double perovskite La2FeCoO6 (space group R-3, #148); DFT-HSE06; cell volume per atom 11.4 Å³ per atom
In6Ga2TeSe7, neutral indium monovacancy (site 3 of 6) in a sheet, 32-atom cell; DFT-r2SCAN; vertical height h between the lowest and highest atoms 5.545 Å; average outward displacement of the defect's nearest neighbors -0.654 Å; greatest distance moved by any host atom 1.164 Å
Na2AcBiSe4 (space group P2/m, #10), barium incorporated on the actinium sublattice, 1 in 4; DFT-HSE06; calculated largest Eg near the Fermi energy 1.921 eV; calculated E_LUMO − E_HOMO 0.000 eV
Mg2In5Bi (space group Pbam, #55), neutral magnesium monovacancy, 32-atom cell; DFT-r2SCAN; average outward displacement of the defect's nearest neighbors -0.053 Å; greatest distance moved by any host atom 0.137 Å